1. Sb2Se (P-3m1), (0001) surface, ending in Sb over Sb and Sb: r²SCAN+rVV10 workfunction 4.19 eV
2. Cr6Ge6Sc (Amm2), (100) facet, outermost layer half a plane of Ge, subsurface Ge: r2SCAN workfunction 4.84 eV
3. CoNb4Si (P4/mcc), (100) facet, outermost layer half a plane of Si, subsurface Nb: r2SCAN workfunction 4.31 eV
4. Y2AlGe3 (Pnma), (101) surface, ending in Y over Y and Ge: r2SCAN workfunction 3.15 eV
5. A15 Nb3Ga (Pm-3n), (100) surface, ending in half a plane of Nb over Nb2Ga: r2SCAN workfunction 3.87 eV
6. monoclinic Nb6C5 (C2/m), (10-1) surface, ending in Nb over Nb4C5: r2SCAN workfunction 3.66 eV
7. BaIrSn3 (I4mm), (001) facet, outermost layer Ba, subsurface Sn: r2SCAN workfunction 2.23 eV
8. titanium monosulfide (TiS) (P-6m2), (10-10) facet, outermost layer Ti, subsurface S: r2SCAN workfunction 4.25 eV